Within RPBE//rev-vdW-DF2, the N2O* → N2* + O* step on an Rh(111) slab with 2.5 Me-amd per nm² already adsorbed (1.57 nm² cell, Me-amd: N,N'-dimethylacetamidinate) is found to have an Ea,rev (from separately adsorbed products) of 2.50 eV and a transition-state energy referenced to the vapor-phase reactant of 0.29 eV.
AlH(CH3)2 adsorbed on Al-terminated γ-TiAl(110) precovered with 10.2 CH3 per nm² (surface cell area 1.37 nm²) was studied in rev-vdW-DF2 (remark: the surface itself rearranges; an adsorbed state may be short-lived; it may split as it lands; the layer has a lower arrangement that the search missed; may include a further rebuilding of the surface), where its Bader charge on the adsorbate (net) equals -0.01 e, its adsorption-induced work function shift Δφ equals 0.30 eV and its maximum harmonic vibrational wavenumber of the adsorbate equals 3013 1/cm.
Within r2SCAN+rVV10, the reaction Sn-O + H2O → Sn-OH + H-O of one molecule with one Sn-O bond in ZnSnO3 glass (at one 2.15 Å bond between the attacked Sn (bonded to 6 O) and the leaving O (bonded to 2 Sn and 1 Zn, at 102° and 103° to the bond), selected for its low transition state) (remark: a learned potential made the glass; other bonds change too; the attacked bond doesn't fully break) is found to have a change in zero-point energy from the isolated gas molecule and empty glass to the transition state of 0.00 eV and a ZPE correction to the reaction energy (from the gas-phase molecule and pristine glass) of 0.11 eV.
Within transition-state theory on HSE06-D3(BJ)//r2SCAN+rVV10, the etch step (*O)3SiF + HF(g) + H2O(g) → (*O)2SiF2 + *OH + H2O(g) (HF breaking the Si-O back bond, with H2O as the proton's relay; biaxially strained by +4%) on silanol-terminated alpha-cristobalite SiO2 (101) surface, 4.9 OH nm⁻², all single silanols (1.76 nm² surface cell) (remark: r2SCAN+rVV10 missed its lab check on barriers) is found to have a log10 of the kinetic constant in s⁻¹ for the adsorbed molecule passing over the barrier at 25 °C of -8.5, a log10 of the kinetic constant in s⁻¹ for the adsorbed molecule passing over the barrier at 250 °C of 0.1 and a log10 of the kinetic constant in s⁻¹ for the adsorbed molecule passing over the barrier at 600 °C of 4.6.
the AlH(CH3)2* → Al(CH3)2* + H* elementary reaction on Al-terminated RuAl ((100) facet) with 2.5 ethylcyclopentadienyl groups per nm² preadsorbed (surface cell area 1.61 nm²) was studied in harmonic transition-state theory on rev-vdW-DF2 (remark: this method missed its lab check on clean surfaces' barriers; the layer rearranges into a higher form than its reference, and a lower one may exist; the search may have missed a lower arrangement of the layer), where its base-10 logarithm of the forward reaction rate constant in s⁻¹ at 200 °C equals -1.6, its base-10 logarithm of the forward reaction rate constant in s⁻¹ at 300 °C equals 1.0, its base-10 logarithm of the forward reaction rate constant in s⁻¹ at 400 °C equals 2.8 and its decadic logarithm of the reactive sticking coefficient at 300 °C in the absence of blocking by the layer equals -8.4.
*CHNH → *HCN + *H on Ni2Al3(10-11) (Al-terminated) was studied in harmonic transition-state theory on RPBE//rev-vdW-DF2, where its base-10 logarithm of the forward reaction rate constant in s⁻¹ at 200 °C equals -4.5, its base-10 logarithm of the forward reaction rate constant in s⁻¹ at 300 °C equals -1.3, its base-10 logarithm of the forward reaction rate constant in s⁻¹ at 400 °C equals 0.9 and its log10 of the site-normalized backward rate constant in s⁻¹ at unit coverages, 300 °C equals -1.0.
Within RPBE//rev-vdW-DF2, the reaction MoH2(EtCp)2* + O* → MoH2(cyclo[C(CH2CH2)CHCHCHCH])(EtCp)* + OH* on Mo(110) precovered with 9.1 O per nm² (surface cell area 1.75 nm²) (remark: an adsorbate's ring lies on the surface, and has nearly left its metal) is found to have an E_act vs. separately adsorbed reactants of 3.02 eV.
The Ir_Cu-H_i pair in copper in #225 (supercell with 108 lattice sites) was studied in PBEsol on rescaled r2SCAN geometries (remark: not checked against measurements), where its Eb of the most stable configuration found (Eb > 0 for attraction) equals 0.133 eV.
Within r²SCAN, the recoil ejection of F from the surface of initially bare Al(100), then modified (added F: 25.1 per nm²) (kick along the outward normal to the F atom, which has 2 F-Al bonds to the surface and is outermost, 1.27 nm² cell at 0 K) is found to have a mean F–Al anchoring bond length, pre-kick of 1.83 Å, a pre-kick Bader charge of the kicked F of -0.85 e and a pre-recoil average Bader net charge of the aluminum atoms bonded to it of 2.57 e.
A Ga atom (bonded to 4 O at 1.80 to 1.97 Å) in amorphous GaZnO_x (Ga/Zn = 5/1) (pristine structure from quench run 7) was studied in HSE06 on r2SCAN geometries (remark: such values missed their lab check; a learned potential made the glass), where its NQCC C_Q for Ga-71 equals 24.6 MHz.
Within HISS, As on Ga's site with added H near the interface of Al2O3 on cation-terminated In0.5Ga0.5As(001) (3.1 Å into the In0.5Ga0.5As from interface 1, its upper cation-terminated (001) face against Al2O3) (remark: one site in one model; one charge is only metastable; the passivant doesn't stay bonded at the defect; its depth differs with its charge; the same calculation in HSE06 missed its lab check) is found to have an ε(+1/0) − E_VBM, In0.5Ga0.5As of 1.08 eV and an ε(+1/-1) − E_VBM, In0.5Ga0.5As of 1.00 eV.
Sn_Zn at a c-type screw threading dislocation in zinc monoxide in #186 ([0001] Burgers vector, [0001] line, energetically preferred core among those found, defect–defect distance along the line 10.4 Å) was studied in r²SCAN, where its shortest interatomic distance to Sn at the core in charge state +2 equals 2.03 Å, its net atomic charge of Sn at the dislocation core from Löwdin population analysis, charge state +2 equals 1.58 e, its distance r from the core center, most stable site, charge state +2 equals 1.7 Å and its excess Voronoi volume, in the undecorated dislocation core, of the lowest-energy site for defect charge +2 equals 7.7 %.